Simulation summary

With r2SCAN meta-GGA, we obtain for the (100) surface of Ga2Se5 (I4/m) a surface energy of 0.2 J/m².
Calculations on gallium(II) oxide (Pbca) with r2SCAN meta-GGA yield a calculated Kane energy of the transition across the least direct gap of 4.42 eV.
Calculations on Li5Ag2CuMg4Ge4Te16 (P-4) with r2SCAN meta-GGA yield a formation energy of -0.6 eV per atom.
With r2SCAN+rVV10, we obtain for Tl2GeS4 (C2/m) a formation energy of -0.4 eV per atom.